At the DFT-HSE06 level, Ag2 Ga1 Sr2 (100) (C2/c, #15) (t_film = 5.0 Å) (remark: doubtful: it includes the strain energy of another functional's geometry) shows a surface energy of 0.5 J/m2.

At the DFT-HSE06 level, the (110) surface of Ti3CN2 (Cmcm) (8.0 Å film) (remark: doubtful: it includes the strain energy of another functional's geometry) shows a surface energy of 2.2 J/m2.